Formula; Method; C-H distance in the transition state (breaking bond) [Å]; Magnitude of the transition state's imaginary frequency (rigid slab) [cm-1]; Net Bader charge on the adsorbate in the transition state [e]; Zero-point correction to the forward barrier [eV]
CH3CH* → CH3C* + H* on Ru(0001); rev-vdW-DF2; 1.43; 470; -0.39; -0.06